Calculated properties

Calculations on an O atom (bonded to 3 In and 1 Zn; 3.01 Å from the defect) at interstitial H (charge +1; as a hydroxyl; nearest metals In at 2.6 Å, Zn at 2.7 Å, In at 2.7 Å, In at 2.7 Å and In at 2.8 Å) in amorphous 2:1:2 indium-gallium-zinc oxide with HSE06 on r²SCAN geometries (remark: such values missed their lab check; a learned potential made the glass) yield a ¹⁷O QCC (C_Q) of -2.41 MHz. With HSE06 on r²SCAN geometries, we obtain for an O atom (bonded to 2 In and 1 Ga at 1.80 to 2.29 Å) in InGaZnO₄ in a low-density amorphous state at 4.75 g/cm³ (defect-free, quenched sample 6) (remark: such values missed their lab check; a learned potential made the glass) a ¹⁷O QCC (C_Q) of -5.20 MHz.